Simulation summary

We ran r2SCAN+rVV10 on AlGa2Te3 (Cm) and found that its V/N is 30.8 A^3/atom.
We ran r2SCAN on MoCsSe2 (Immm) and found that its formation enthalpy is -0.78 eV atom⁻¹.